Calculated properties

HSE run on zincblende BP, Al_i center, q = +2, 1 unpaired spin (remark: from a small supercell, whose images affect the defect strongly) finished: aluminum–boron distance for the 4 closest boron neighbors = 2.04 Å, aluminum–phosphorus distance for the 6 closest phosphorus neighbors = 2.38 Å